* CdSiNSb (P3m1), +0.75% [1-100] uniaxial strain: DFT (PBE) lowest optical phonon at the zone centre (negative if imaginary) 66.04 cm⁻¹
* InAl2BAs4 (P3m1): PET-MAD-S 1.6 (machine-learned potential) lowest optical phonon at the zone centre (negative if imaginary) 45.11 cm⁻¹
* SiGe (P3m1), +1.2% uniaxial strain along [11-20]: PET-OMat-S (machine-learned potential) lowest optical phonon at the zone centre (negative if imaginary) 57.82 cm⁻¹
* GaAl2B2As5 (Imm2), -1% [100] uniaxial strain: r2SCAN meta-GGA lowest optical phonon at the zone centre (negative if imaginary) 72.28 cm⁻¹
* cubic Ba2BiTaO6 (Fm-3m), +1.5% uniaxial strain along [001]: DFT (PBE) lowest optical phonon at the zone centre (negative if imaginary) -138.2 cm⁻¹
* AuCNS (P6_3mc): DFT (PBE) lowest optical phonon at the zone centre (negative if imaginary) -72.52 cm⁻¹
* SnSi7C8 (Pm): PET-OMAD-S (machine-learned potential) lowest optical phonon at the zone centre (negative if imaginary) 117.5 cm⁻¹
* BaMg2Bi2 (P-3m1), ε_biax = -3% in the (0001) plane: PET-OMAD-S+D3(BJ) (machine-learned potential) lowest optical phonon at the zone centre (negative if imaginary) 57.29 cm⁻¹
* Na4Br3Cl (Pm-3m), at 0.5 GPa: DFT (PBEsol) lowest optical phonon at the zone centre (negative if imaginary) 53.96 cm⁻¹, mean electronic relative permittivity 2.864, long-wavelength refractive index (mean over directions) 1.692, birefringence (extraordinary less ordinary index) 0.000
* InB7N8 (Cm): PET-MAD-S 1.6+D3(BJ) (machine-learned potential) lowest optical phonon at the zone centre (negative if imaginary) 33.14 cm⁻¹
* MoAl (Cmmm): DFT (PBEsol) lowest optical phonon at the zone centre (negative if imaginary) 75.91 cm⁻¹
* 1T-niobium diselenide: PBE+D3(BJ) lowest optical phonon at the zone centre (negative if imaginary) 150.7 cm⁻¹
* AgCu2Sn (Pm): PET-MAD-S 1.6 (machine-learned potential) lowest optical phonon at the zone centre (negative if imaginary) 59.54 cm⁻¹
* ZrTi2 (P6/mmm), ε_biax = +0.5% in the (0001) plane: EAM (force field) lowest optical phonon at the zone centre (negative if imaginary) -62.80 cm⁻¹
* In6P5As (Pmm2): GFN1-xTB (tight binding) lowest optical phonon at the zone centre (negative if imaginary) 34.91 cm⁻¹
* antimony trichloride, sheet: DFT (PBEsol) lowest optical phonon at the zone centre (negative if imaginary) -101.9 cm⁻¹